Computed values

[PBEsol on rescaled r2SCAN geometries] Mo [Im-3m], C-F pair (interstitial C and F off-centre on a vacant Mo site), 108-site supercell, 2.51 Å apart, sharing no host neighbours, C beside 5 Mo, F beside 5 Mo (remark: not checked against measurements; may include binding to the vacancy beside F; the interaction reaches far, so further shells and periodic images may matter): binding energy (positive for attraction) = 1.536 eV
[r²SCAN] amorphous Ga-Zn oxide (Ga:Zn = 1:1), O atom (bonded to 2 Ga and 1 Zn; 2.82 Å from the defect) at an O vacancy holding one H (charge -1; as H on metal; the missing O was bonded to 2 Ga and 1 Zn; nearest metals Ga at 1.2 Å, Ga at 1.7 Å, Zn at 2.7 Å, Ga at 3.5 Å and Zn at 3.6 Å) (remark: such values missed their lab check; a learned potential made the glass; metals trap two of the electrons): C_Q(¹⁷O) = 5.31 MHz, EFG asymmetry parameter η = 0.46